Computed values

Calculations on SmVO4 (I41/amd) with r²SCAN yield an rms thermal displacement of Sm atoms parallel to c at 298 K of 0.062 angstrom, an rms displacement of Sm perpendicular to c at 298 K of 0.073 angstrom, an rms thermal displacement of V atoms parallel to c at 298 K of 0.059 angstrom, an rms displacement of V perpendicular to c at 298 K of 0.073 angstrom, an rms thermal displacement of O atoms parallel to c at 298 K of 0.085 angstrom and an rms displacement of O perpendicular to c at 298 K of 0.103 angstrom.

Calculations on SrCaLaBiO6 (Pc) with r²SCAN yield a r.m.s. amplitude of vibration of strontium parallel to the a axis at 298 K of 0.088 angstrom, a √⟨u_b²⟩ of Sr at 298 K of 0.084 angstrom, an rms thermal displacement of Sr atoms parallel to c at 298 K of 0.093 angstrom, a r.m.s. amplitude of vibration of calcium parallel to the a axis at 298 K of 0.075 angstrom, a √⟨u_b²⟩ of Ca at 298 K of 0.073 angstrom and an rms thermal displacement of Ca atoms parallel to c at 298 K of 0.077 angstrom.

Calculations on Ag2MnSnS4 (I-42m) with r²SCAN yield an rms thermal displacement of Ag atoms parallel to c at 298 K of 0.168 angstrom, an rms displacement of Ag perpendicular to c at 298 K of 0.205 angstrom, an rms thermal displacement of Mn atoms parallel to c at 298 K of 0.147 angstrom, an rms displacement of Mn perpendicular to c at 298 K of 0.125 angstrom, an rms thermal displacement of Sn atoms parallel to c at 298 K of 0.115 angstrom and an rms displacement of Sn perpendicular to c at 298 K of 0.112 angstrom.

With r2SCAN+rVV10, we obtain for InOBr (Pmmn) a r.m.s. amplitude of vibration of bromine parallel to the a axis at 298 K of 0.099 angstrom, a √⟨u_b²⟩ of Br at 298 K of 0.200 angstrom and an rms thermal displacement of Br atoms parallel to c at 298 K of 0.108 angstrom.

Calculations on Mg2TiO4 (P4_122) with r²SCAN yield an rms thermal displacement of Mg atoms parallel to c at 298 K of 0.072 angstrom, an rms displacement of Mg perpendicular to c at 298 K of 0.071 angstrom, an rms thermal displacement of Ti atoms parallel to c at 298 K of 0.066 angstrom, an rms displacement of Ti perpendicular to c at 298 K of 0.065 angstrom, an rms thermal displacement of O atoms parallel to c at 298 K of 0.070 angstrom and an rms displacement of O perpendicular to c at 298 K of 0.070 angstrom.

Calculations on Ca3LaRhO6 (R-3c) with r²SCAN yield an rms thermal displacement of Ca atoms parallel to c at 298 K of 0.089 angstrom, an rms displacement of Ca perpendicular to c at 298 K of 0.092 angstrom, an rms thermal displacement of La atoms parallel to c at 298 K of 0.061 angstrom, an rms displacement of La perpendicular to c at 298 K of 0.096 angstrom, an rms thermal displacement of Rh atoms parallel to c at 298 K of 0.057 angstrom and an rms displacement of Rh perpendicular to c at 298 K of 0.066 angstrom.

With r²SCAN, we obtain for Mg2B2O5 (P-1) a r.m.s. amplitude of vibration of magnesium parallel to the a axis at 298 K of 0.075 angstrom, a √⟨u_b²⟩ of Mg at 298 K of 0.072 angstrom, an rms thermal displacement of Mg atoms parallel to c at 298 K of 0.071 angstrom, a r.m.s. amplitude of vibration of boron parallel to the a axis at 298 K of 0.076 angstrom, a √⟨u_b²⟩ of B at 298 K of 0.065 angstrom and an rms thermal displacement of B atoms parallel to c at 298 K of 0.067 angstrom.

With r²SCAN, we obtain for K2Zn3O4 (C2/c) a r.m.s. amplitude of vibration of oxygen parallel to the a axis at 298 K of 0.104 angstrom, a √⟨u_b²⟩ of O at 298 K of 0.101 angstrom and an rms thermal displacement of O atoms parallel to c at 298 K of 0.093 angstrom.

With r2SCAN+rVV10, we obtain for NaTlAc2Te4 (P2/m) a r.m.s. amplitude of vibration of actinium parallel to the a axis at 298 K of 0.103 angstrom, a √⟨u_b²⟩ of Ac at 298 K of 0.098 angstrom, an rms thermal displacement of Ac atoms parallel to c at 298 K of 0.130 angstrom, a r.m.s. amplitude of vibration of tellurium parallel to the a axis at 298 K of 0.119 angstrom, a √⟨u_b²⟩ of Te at 298 K of 0.113 angstrom and an rms thermal displacement of Te atoms parallel to c at 298 K of 0.121 angstrom.

Calculations on AlCrF6 (R-3) with r2SCAN+U yield an rms thermal displacement of Al atoms parallel to c at 298 K of 0.065 angstrom, an rms displacement of Al perpendicular to c at 298 K of 0.068 angstrom, an rms thermal displacement of Cr atoms parallel to c at 298 K of 0.062 angstrom, an rms displacement of Cr perpendicular to c at 298 K of 0.065 angstrom, an rms thermal displacement of F atoms parallel to c at 298 K of 0.093 angstrom and an rms displacement of F perpendicular to c at 298 K of 0.090 angstrom.

With r²SCAN, we obtain for two-layer pseudowollastonite (CaSiO3) a r.m.s. amplitude of vibration of calcium parallel to the a axis at 298 K of 0.093 angstrom, a √⟨u_b²⟩ of Ca at 298 K of 0.099 angstrom, an rms thermal displacement of Ca atoms parallel to c at 298 K of 0.085 angstrom, a r.m.s. amplitude of vibration of silicon parallel to the a axis at 298 K of 0.074 angstrom, a √⟨u_b²⟩ of Si at 298 K of 0.074 angstrom and an rms thermal displacement of Si atoms parallel to c at 298 K of 0.068 angstrom.

With r2SCAN+U, we obtain for RbV(SO4)2 (R-3) an rms thermal displacement of Rb atoms parallel to c at 298 K of 0.200 angstrom, an rms displacement of Rb perpendicular to c at 298 K of 0.131 angstrom, an rms thermal displacement of V atoms parallel to c at 298 K of 0.117 angstrom, an rms displacement of V perpendicular to c at 298 K of 0.076 angstrom, an rms thermal displacement of S atoms parallel to c at 298 K of 0.110 angstrom and an rms displacement of S perpendicular to c at 298 K of 0.084 angstrom.